formula  symmetry  system  method  remark  result  lab value
CsMg₄P₃ (cesium magnesium phosphide)  P4/mmm, No. 123  -  r²SCAN  -  atomic volume 25 A^3/atom  -
Mg-La compound MgLa₂  Cmcm, No. 63  +1% biaxial strain parallel to (001)  r²SCAN  without LO-TO splitting  highest phonon wavenumber at q = 0 (without LO–TO splitting) 197 cm⁻¹  -
V3In  Pm-3n  -  r²SCAN  -  lowest q = 0 optical phonon frequency ν_opt (minus sign if imaginary) 74.01 cm⁻¹  -
wurtz-stannite Ag₂ZnSiS₄  -  -  PBEsol  -  theoretical smallest direct gap 1.327 eV  Ag2ZnSiS4 (monoclinic, Pc): band gap 3.28 eV (direct)